Simulation summary

Crystal & Space group & Method & Remark & ΔH_mix relative to AuAl (P4/nmm) and AgAl (P4/nmm) [meV/atom] \\
\hline
AgAuAl2 & P4mm & PBEsol & doubtful: the cell and its end members may not have kept one structure & 6.473 \\